DFT results

| Compound | System | Theory | Remark | Electron optical effective mass [mₑ] | ωp (unscreened) [eV] |
|---|---|---|---|---|---|
| BN in the cubic F-43m structure with 6.25% of the N atoms replaced by Se (5.3×10²¹ cm⁻³) | periodic neutral impurities, r2SCAN lattice of the undoped host, spin-orbit coupling neglected | LAK on r²SCAN geometries | the same calculation in HSE06 missed its lab check | 0.487 | 3.88 |